First-principles data

r²SCAN+rVV10 run on Cs2NbSeBr5 in I4mm, (100) surface finished: adsorption energy of whole H2 in the try's functional = -0.08 eV